According to optB88-vdW//r²SCAN+rVV10, HfCl4 adsorbed on a full inhibitor layer of octylphosphonic acid (bound by OctPO3H2 → PC8H18O3* + ½ H2; 5.4 per nm²) on clean tungsten (110) surface (in-plane cell area 1.48 nm²) (remark: not checked against measurements) has a molecular adsorption energy (negative if bound) of -0.65 eV.
According to optB88-vdW//r²SCAN+rVV10, tricarbonyl(trimethylenemethane)ruthenium adsorbed on low-cristobalite SiO2(101) carrying 4.9 single (non-geminal) silanols per nm² (in-plane cell area 1.63 nm²) (remark: not checked against measurements) has a molecular adsorption energy (negative if bound) of -0.70 eV.
According to rev-vdW-DF2//r²SCAN+rVV10, tetrakis(dimethylamido)hafnium adsorbed on a full inhibitor layer of CF3C2H4SH (bound by CF3C2H4SH + OH* → C3H4SF3* + H2O; 3.3 per nm²), less one molecule per cell, on amorphous HfO2 surface with an OH density of 6.7 nm⁻² (in-plane cell area 1.19 nm²) (remark: not checked against measurements; one patch of a glass that a learned potential made) has a molecular adsorption energy (negative if bound) of -0.59 eV.
According to r²SCAN+rVV10, Mo(CO)6 adsorbed on a full inhibitor layer of acetic acid (bound by AcOH → C2H3O2* + ½ H2; 5.6 per nm²), less one molecule per cell, on bare TiN(100) (1.78 nm² cell) (remark: not checked against measurements) has a molecular adsorption energy (negative if bound) of -1.02 eV.
According to r²SCAN+rVV10, MoCl5 adsorbed on a full inhibitor layer of aniline (bound by aniline → C6H6N* + ½ H2; 3.3 per nm²), less one molecule per cell, on clean ruthenium (10-10) surface (in-plane cell area 0.92 nm²) (remark: not checked against measurements; r2SCAN+rVV10's magnetism here may be an artefact) has a molecular adsorption energy (negative if bound) of -3.48 eV.
At the optB88-vdW//r²SCAN+rVV10 level, RuO4 adsorbed on a full inhibitor layer of octylphosphonic acid (bound by OctPO3H2 → PC8H18O3* + ½ H2; 5.4 per nm²), less one molecule per cell, on bare Cu(111) (1.48 nm² cell) (remark: not checked against measurements; it binds more strongly between the inhibitors; the reference layer relaxed to a lower form) shows a molecular adsorption energy (negative if bound) of -0.57 eV.
At the rev-vdW-DF2//r²SCAN+rVV10 level, MoCl5 adsorbed on a full inhibitor layer of benzoic acid (bound by PhCOOH + OH* → C7H5O2* + H2O; 4.5 per nm²) on amorphous Al2O3 surface with an OH density of 7.2 nm⁻² (in-plane cell area 1.11 nm²) (remark: not checked against measurements; one patch of a glass that a learned potential made; the slab has a lower form) shows a molecular adsorption energy (negative if bound) of -0.49 eV.